Simulation summary

Within PBEsol ΔSCF on r2SCAN+rVV10 geometries, a surface Mg atom (bonded to 3 O, and to F of the adsorbate; 0.6 Å above the adsorbate-free surface's top heavy atom) beside reacted XeF2 (split into Xe (with no bond to the surface) and 2 × F (on Mg)) on clean MgO(100) (0.71 nm⁻² coverage) (remark: its lab check passed, but had no case like this; other products may be lower) is found to have a binding energy offset of the magnesium 2p3/2 photoemission peak from the substrate's own peak of 1.21 eV.